First-principles data

According to r2SCAN+rVV10, CaMgBi2 (P4/nmm) has an elastic stiffness constant C11 of 84.8 GPa, an elastic stiffness constant C12 of 31.5 GPa, an elastic stiffness constant C13 of 14.7 GPa, an elastic stiffness constant C33 of 56.0 GPa, an elastic stiffness constant C44 of 18.9 GPa and an elastic stiffness constant C66 of 31.2 GPa.

According to DFT-HSE06, K3Na(SeO3)2 (P-3m1, trigonal) has a computed minimum direct band gap of 5.76 eV and a computed SOC-corrected band gap of 5.55 eV.

At the r2SCAN+rVV10 level, C14H15N3O4 (P-1, triclinic) shows an electron effective mass at 6° from the b axis of 0.80 m₀, a me* at 30° from a of 9.4 m₀ and an electron effective mass at 12° from [10−1] of 15 m₀.

At the DFT-r2SCAN level, Ga4Sn (I4/mmm, tetragonal) shows a L* (CIELAB colour) of 94, a CIE a* of 0.00, a color parameter b* of 0.00 and a colour coordinate C* (CIELAB) of 0.00.

At the r2SCAN+rVV10 level, SrAgSnTe3 (P21/m, monoclinic) shows a g(EF) of 0.49 per eV per atom.

At the DFT-r2SCAN level, CrThS3 (Pnma, orthorhombic) shows a largest sphere-integrated spin magnetic moment of 3.26 μ_B and a ΔE (lowest non-altermagnetic order minus lowest altermagnetic order) of -3.0 meV per magnetic atom.

At the DFT-r2SCAN level, Ba3Au2Al4 (C2/m) shows an ε′(633 nm) of -2.7 and an ε″(633 nm) of 13.

At the r2SCAN+U level, Cr2SnTeO8 (Cmmm, orthorhombic) shows a Curie-Weiss temperature θCW of -27 K.

According to DFT-r2SCAN, Sr2(CN2)Cl2 (C2/m, monoclinic) has an elastic stiffness constant C11 of 99.1 GPa, an elastic stiffness constant C12 of 32.7 GPa, an elastic stiffness constant C13 of 38.0 GPa, an elastic stiffness constant C22 of 65.0 GPa, an elastic stiffness constant C23 of 32.2 GPa and an elastic stiffness constant C33 of 59.4 GPa.

According to r2SCAN+rVV10, BiSb3Te3S3 (Cm, monoclinic) has a hole DOS mass mdh of 0.23 m₀, an effective density of states in the valence band at 300 K of 2.8e+18 per cm³ and an energy offset between the first and second valence bands of 0.92 eV.

According to r2SCAN+rVV10, Rb2GeBr6 (Fm-3m, cubic) has an E_form of -1.26 eV atom⁻¹.

According to DFT-r2SCAN, MgCoIn2 (Cmcm, orthorhombic) has an elastic stiffness constant C44 of 32.4 GPa, an elastic stiffness constant C55 of 68.0 GPa and an elastic stiffness constant C66 of 47.7 GPa.